When the Langmuir–Hinshelwood step cyclo[C(C(CH<sub>3</sub>)<sub>2</sub>)CHCHC(CH<sub>3</sub>)(O)CHCH](a) + O(a) → cyclo[C(C(CH<sub>2</sub>)(CH<sub>3</sub>))CHCHC(CH<sub>3</sub>)(O)CHCH](a) + OH(a) over Ru(10-11) is calculated with rev-vdW-DF2, the C-H distance in the transition state (breaking bond) is 1.43 Å, the H-O distance in the transition state (forming bond) is 1.17 Å, the magnitude of the transition state's imaginary frequency (rigid slab) is 1147 cm-1, the net Bader charge on the adsorbate in the transition state is -1.51 e and the zero-point correction to the forward barrier is -0.11 eV.